DFT results

| crystal | space group | case | method | remark | result | experiment |
|---|---|---|---|---|---|---|
| MgZnO<sub>2</sub> | R3m | (0001)-plane biaxial strain: +1% | GGA-PBE | - | static permittivity 8.0 | - |
| SnGeO<sub>4</sub> | Cmmm | - | PET-MAD-S 1.6 (machine-learned potential) | - | volume 10.7 Å³ per atom | - |
| 3R-GaSe | - | - | LDA | - | mean electron mass 0.10 electron masses | GaSe (phase not stated): electron mass = 0.3 m_e (along c, direct-gap conduction band minimum) |
| In2Ga2P3Sb | Amm2 | - | GGA-PBE | doubtful: it includes the strain energy of another functional's geometry | energy of formation -0.21 eV per atom | - |